MgFeCr4O8 (magnesium iron chromium oxide) (Imm2, no. 44), +1.5% uniaxial deformation along [100] by PBEsol (remark: doubtful) -> D(E) averaged from about 0.4 eV below to about 0.4 eV above E_F 0.240 states/eV per atom, spin polarization P close to the Fermi level -97.18 %
Ni2Ti2GeSi (Pmn2_1, no. 31) by PBE (remark: doubtful: the average over energy may be far from the value at the Fermi level itself, and can even change the other way) -> D(E) averaged from about 0.4 eV below to about 0.4 eV above E_F 0.508 states/eV per atom
CoNiSi4 (cobalt nickel silicide) (R-3m, no. 166), +1% uniaxial deformation along [1-100], cell otherwise fixed by optB88-vdW -> D(E) averaged from about 0.4 eV below to about 0.4 eV above E_F 0.214 states/eV per atom
TaW2Mo3C6 (P3m1) by r2SCAN -> D(E) averaged from about 0.4 eV below to about 0.4 eV above E_F 0.267 states/eV per atom
Hf2TaNi2Si3 (hafnium tantalum nickel silicide) (Cm, no. 8), under biaxial strain of -1.6% in the (001) plane by TPSS -> D(E) averaged from about 0.4 eV below to about 0.4 eV above E_F 0.424 states/eV per atom
CoNi2B3 (cobalt nickel boride) (C2/m, no. 12) by r2SCAN -> D(E) averaged from about 0.4 eV below to about 0.4 eV above E_F 0.340 states/eV per atom, relative energy vs. Amm2 ordering -2.251 meV per atom
Fe3CoPt4Ni4 (Pmm2), +2% uniaxial strain along [100] by PBE -> D(E) averaged from about 0.4 eV below to about 0.4 eV above E_F 0.945 states/eV per atom, spin polarization P close to the Fermi level -53.59 %, largest single-site spin moment (m_max) 3.090 μB, strain energy 2.751 meV per atom, longitudinal stress in uniaxial tension (+) or compression (−) 3.360 GPa
intermetallic La3Sn4 (Cmcm, no. 63), -2.25% uniaxial deformation along [010] by r2SCAN+SOC -> D(E) averaged from about 0.4 eV below to about 0.4 eV above E_F 0.449 states/eV per atom
NbTi2W3N6 (P3m1) by r2SCAN -> D(E) averaged from about 0.4 eV below to about 0.4 eV above E_F 0.394 states/eV per atom
WMo2N3 (tungsten molybdenum nitride) (P-3m1, no. 164), under biaxial strain of +1.6% in the (0001) plane by PBEsol -> D(E) averaged from about 0.4 eV below to about 0.4 eV above E_F 0.467 states/eV per atom, strain energy 10.74 meV per atom, mean biaxial stress (tension positive) 11.06 GPa
intermetallic Mo6Cu7 (R-3m, no. 166), under biaxial strain of +2% in the (0001) plane by LDA -> D(E) averaged from about 0.4 eV below to about 0.4 eV above E_F 0.802 states/eV per atom, strain energy 13.54 meV per atom, mean biaxial stress (tension positive) 8.277 GPa
HgSn2ZnO4 (mercury tin zinc oxide) (P4/nmm, no. 129) by r2SCAN+D3(BJ) -> D(E) averaged from about 0.4 eV below to about 0.4 eV above E_F 0.193 states/eV per atom
RuTiZrSr3O9 (P3m1, no. 156), -1.6% uniaxial deformation along [0001] by PBEsol (remark: doubtful: the average over energy may be far from the value at the Fermi level itself, and can even change the other way) -> D(E) averaged from about 0.4 eV below to about 0.4 eV above E_F 0.208 states/eV per atom, spin polarization P close to the Fermi level -53.81 %
iron carbide (Fe3C) (Pnma, no. 62), under biaxial strain of +1.5% in the (100) plane by WC -> D(E) averaged from about 0.4 eV below to about 0.4 eV above E_F 0.965 states/eV per atom, spin polarization P close to the Fermi level -3.39 %, largest single-site spin moment (m_max) 1.825 μB
ordered TiGe0.25Si1.75 (C2, no. 5) by PBEsol -> D(E) averaged from about 0.4 eV below to about 0.4 eV above E_F 0.350 states/eV per atom
TaWMo2S8 (tantalum tungsten molybdenum sulfide) (Imm2, no. 44), under biaxial strain of +3.6% in the (010) plane by PBE+D3(BJ) -> D(E) averaged from about 0.4 eV below to about 0.4 eV above E_F 0.212 states/eV per atom, strain energy 37.35 meV per atom, mean biaxial stress (tension positive) 8.845 GPa
Nb2TiN3 (niobium titanium nitride) (P2/m, no. 10) by PW91 -> D(E) averaged from about 0.4 eV below to about 0.4 eV above E_F 0.485 states/eV per atom
SrCa2Pd3O6 (P2/m), on the lattice of SrCa2Cu3O6 by PBE -> D(E) averaged from about 0.4 eV below to about 0.4 eV above E_F 0.300 states/eV per atom
Ca3LaGe8 (calcium lanthanum germanide) (P-4m2, no. 115), under biaxial strain of -0.5% in the (100) plane by PW91 -> D(E) averaged from about 0.4 eV below to about 0.4 eV above E_F 0.306 states/eV per atom
V5MoN6 (vanadium molybdenum nitride) (P-6m2, no. 187), in the unit cell of Nb5MoN6 by SCAN -> D(E) averaged from about 0.4 eV below to about 0.4 eV above E_F 0.306 states/eV per atom
Ta4VCr2N7 (tantalum vanadium chromium nitride) (C2/m, no. 12) by PBEsol (remark: doubtful) -> D(E) averaged from about 0.4 eV below to about 0.4 eV above E_F 0.491 states/eV per atom, spin polarization P close to the Fermi level -1.07 %, largest single-site spin moment (m_max) 1.734 μB
MoNb7N8 (molybdenum niobium nitride) (P2/m, no. 10) by WC -> D(E) averaged from about 0.4 eV below to about 0.4 eV above E_F 0.502 states/eV per atom
Sn4S5Se2Te (Cm, no. 8) by PBEsol -> D(E) averaged from about 0.4 eV below to about 0.4 eV above E_F 0.131 states/eV per atom
intermetallic Pt3In2 (P6_3/mmc, no. 194), -1.5% uniaxial deformation along [0001] by PBEsol (remark: doubtful) -> D(E) averaged from about 0.4 eV below to about 0.4 eV above E_F 0.202 states/eV per atom